compound	space group	system	theory	result
Cd2AsI	R3m, no. 160	-	DFT (PBEsol)	lattice constant a 4.480 Å; lattice constant c 22.55 Å; density 5.425 g/cm³; mean distance to the nearest neighbour 2.662 Å
MoWTa	Fmm2, no. 42	biaxially strained by +1.6% in the (001) plane	DFT (PBEsol)	density of states within about 0.2 eV of the Fermi level 0.474 states/eV per atom; mean Fermi velocity 7.618 10⁵ m/s
Ba2Na2H3F3	P-4m2, no. 115	P = 6 GPa	DFT (PBEsol)	computed smallest direct gap 3.584 eV
PtTaVS6	-	sheet	WC	net moment 0.22 μB per atom